DFT results

r2SCAN+rVV10 gives P63/mmc TaS2(0001) on Pm-3n W(110), fit 2 a work of separation W$_{sep}$ of 2.48 J/m², a minimum distance across the interface d$_{min}$ of 2.32 angstrom and a contact potential difference of 1.33 eV.

r2SCAN+rVV10 gives rhombohedral BaSnF6(01-12) covered by rhombohedral InF3(10-14) a work of separation W$_{sep}$ of 1.12 J/m², a minimum distance across the interface d$_{min}$ of 2.13 angstrom and an interface dipole of 1.01 eV.